LDA predicts that Hg2ZnTe3 [I-4m2] has a formation enthalpy of -0.18 eV per atom.